Simulation summary

Crystal, Symmetry, Functional, Color coordinate L*, CIE a*, b* value, "CIE 1976 a,b chroma"
Ce7Ni3, P63mc, r2SCAN meta-GGA, 81, 2, -1, 2
Dy7Ir2Te2, Imm2, r2SCAN meta-GGA, 69, 4, 5, 7
HfScZn4, F-43m, r2SCAN meta-GGA, 82, -1, 17, 17
MgHfIrPd, F-43m, r2SCAN meta-GGA, 72, 12, 11, 16
IrPd3Al4, P4/mmm, r2SCAN meta-GGA, 73, 8, 18, 20
Al8Co4Mg, I4/mmm, r2SCAN meta-GGA, 72, 6, -3, 7
Pt6Cu5P, C2/m, r2SCAN meta-GGA, 81, -1, 4, 4
BaPd3S4, Pm-3n, r2SCAN meta-GGA, 70, -3, 1, 3
HfN5Zr5, C2/m, r2SCAN meta-GGA, 83, 0.00, 6, 6
Ni4Sc3Ti, P4/mmm, r2SCAN meta-GGA, 66, 4, -6, 7
AuLaMgZn2, Imm2, r2SCAN meta-GGA, 84, -4, 11, 11
GaPd2Te3, P-3m1, r2SCAN+rVV10, 86, 0.00, 5, 5